First-principles data

- CrICl2 (C2/m, No. 12): harmonic phonons (r2SCAN+U+rVV10, with PBEsol+U's Born charges) lowest q = 0 optical phonon wavenumber at the r2SCAN+U level (negative for an unstable mode) 60 cm-1, r2SCAN+U wavenumber of the highest optical mode at Γ excluding the non-analytical term 349 cm-1, wavenumber of the softest cell-doubling mode from r²SCAN+U (negative when imaginary) 19 cm-1, imaginary soft-mode frequency from r2SCAN with a Hubbard U correction (most negative value, 0 if none) 0 cm-1, highest r2SCAN+U phonon frequency 362 cm-1, ⟨ωph⟩ (r2SCAN+U) 181 cm-1
- copper(II) metavanadate (P-1, No. 2): harmonic phonons (r2SCAN+U+rVV10, with PBEsol+U's Born charges) lowest q = 0 optical phonon wavenumber at the r2SCAN+U level (negative for an unstable mode) 124 cm-1, r2SCAN+U wavenumber of the highest optical mode at Γ excluding the non-analytical term 916 cm-1, wavenumber of the softest cell-doubling mode from r²SCAN+U (negative when imaginary) 61 cm-1, imaginary soft-mode frequency from r2SCAN with a Hubbard U correction (most negative value, 0 if none) 0 cm-1, highest r2SCAN+U phonon frequency 961 cm-1, ⟨ωph⟩ (r2SCAN+U) 406 cm-1